Q: What does r²SCAN give for Cl6 Cs1 Hf1 Rb1 [F-43m]?
A: The magnetic moment per atom is 0.00 μB per atom.

Q: What does r²SCAN give for Cs1 Hf2 O6 Sm1 [Pmc2_1] (remark: 4f moments left out)?
A: The magnetic moment per atom is 0.00 μB per atom.

Task: estimate the r²SCAN result for Al2O3 [Pna21].
Answer: magnetic moment per atom 0.00 μB per atom

Q: What does r²SCAN+rVV10 give for O12 Pb5 Re2 [P-1]?
A: The magnetic moment per atom is 0.00 μB per atom.

Task: estimate the r²SCAN result for CaZnSn2P4 [I-4].
Answer: magnetic moment per atom 0.00 μB per atom

Task: estimate the r²SCAN+rVV10 result for Li6 Mg1 O1 [R-3m].
Answer: magnetic moment per atom 0.00 μB per atom

Q: What does r²SCAN+rVV10 give for As4 I1 K1 O6 [P6/mmm]?
A: The magnetic moment per atom is 0.00 μB per atom.

Task: estimate the r²SCAN+rVV10 result for magnesium metaphosphate [C2/c].
Answer: magnetic moment per atom 0.00 μB per atom

Q: What does r²SCAN give for Cs1 Nb1 O8 P2 [P2_1/m]?
A: The magnetic moment per atom is 0.00 μB per atom.

Q: What does r²SCAN+rVV10 give for Cu1 Sb1 Ti1 [F-43m]?
A: The magnetic moment per atom is 0.00 μB per atom.

Task: estimate the HSE06+D3 result for Ga1 I1 Se1 [Pmn2_1].
Answer: magnetic moment per atom 0.00 μB per atom

Q: What does r²SCAN give for B2 Pt3 Sr1 [P6/mmm]?
A: The magnetic moment per atom is 0.00 μB per atom.